HSEsol gives a (110) slab of FeRh₅Ga₄ [P4/mmm] (d_slab = 4.2 Å) a calculated band gap of 0.00 eV.
HISS+SOC predicts that a (100) slab of Sr₃As₂ [Immm] (d_slab = 9.1 Å) has an E_vac − E_CBM of 2.96 eV.
HSE06 predicts that a neutral Ni vacancy in Y2IrNi3 [R-3m] (24-atom cell, from the pure elements) (remark: doubtful: it includes the strain energy of another functional's geometry) has a formation energy of 1.91 eV.
PBEsol predicts that a neutral palladium self-interstitial (Pdᵢ) in TiPd₅Si [P4/mmm] (28-site supercell, all Δμ = 0 relative to the elemental phases) has a formation energy of 1.31 eV.
PBEsol predicts that ordered Sr₀.₅Ca₀.₅F [R3̄m] has a VRH shear modulus G of 21.33 GPa, an isotropic Young's modulus in the Voigt–Reuss–Hill (VRH) scheme of 55.31 GPa, an elastic tensor component C11 of 74.56 GPa, an elastic tensor component C12 of 31.41 GPa, an elastic tensor component C13 of 29.75 GPa and an elastic tensor component C33 of 77.52 GPa.
LDA+U predicts that a (112̄0) slab of SmCuSi [P6₃/mmc] (d_slab = 4.1 Å) has a density of electronic states g(E) within roughly 0.2 eV on either side of the Fermi level of 1.071 states/eV per atom, a spin polarisation of the electronic states near the Fermi level of -8.11 % and a highest spin magnetic moment among all atomic sites of 5.857 μ_B.
SevenNet-l3i5 (machine-learned potential) gives Nb₃MoAl₄ [I4mm] a polycrystalline transverse sound velocity of 2.753 km s⁻¹ and a Debye temperature Θ_D from the average sound velocity of 361.6 K.
HSE06+D3(BJ) gives InSeS [Cm] a V/N of 23.3 Å³ per atom.
AM05 predicts that RbKH2I4 [I422] has a Debye temperature Θ_D from the average sound velocity of 102.1 K.
r²SCAN+D3(BJ) gives an ultrathin sheet of Hf₃Te₂ [I4/mmm] (3 monolayers) a density of electronic states g(E) within roughly 0.2 eV on either side of the Fermi level of 0.392 states/eV per atom.
r2SCAN predicts that the (010) surface of SrH2PbO2Br2 [Cm] (4.0 Å film) has a specific surface energy of 0.32 J/m2.
PBEsol gives a neutral Cl-on-Au antisite in a sheet of AgAuCl4 (36-atom cell) an E_vac − E_CBM of 5.79 eV.